Calculated properties

| compound | space group | theory | result |
|---|---|---|---|
| TlCuSe2 | P-4m2 | HSE06 with spin-orbit coupling | band gap by HSE06 with spin-orbit coupling 0.00 eV; topological band gap by HSE06 0.00 eV |
| inverse perovskite Ba3PbO | - | HSE06 with spin-orbit coupling | band gap by HSE06 with spin-orbit coupling 0.00 eV; inversion energy by HSE06 (negative if inverted) -0.82 eV; topological band gap by HSE06 0.00 eV |
| BaAuBi | P-6m2 | HSE06 with spin-orbit coupling | band gap by HSE06 with spin-orbit coupling 0.00 eV |
| tetragonal strontium zinc bismuth antimonide SrZnBiSb | #139 | HSE06 with spin-orbit coupling | band gap by HSE06 with spin-orbit coupling 0.00 eV |